DFT results

RPBE run on single Al adatom at a B-type step on Al(111) with Zn in every other edge site (remark: the same calculation in r2SCAN+rVV10 missed its lab check on metal adatoms; the adatom is metastable, as it's lower once it enters or rearranges the surface; the added element's arrangement is assumed) finished: E_ads(step foot) relative to the gas-phase atom (negative = exothermic) = -2.837 eV
transition-state theory on HSE06-D3(BJ)//r2SCAN+rVV10 run on H-covered AlN(0001)-2×2 with N adatoms, reaction B(C2H5)3(g) + H* → B(C2H5)2* + C2H6(g) (exchange with a surface group; the molecule's C atom bonds to the surface group's H atom, and the rest of the molecule stays on the surface) at a surface N adatom, simulation cell of area 1.00 nm² (remark: not checked against measurements; a higher saddle may lie on the way) finished: log10 k (s⁻¹) from an intermediate, T = 1100 °C = 9.0, log10 k (s⁻¹) from an intermediate, T = 1350 °C = 9.7, log10 k (s⁻¹) from an intermediate, T = 1600 °C = 10.3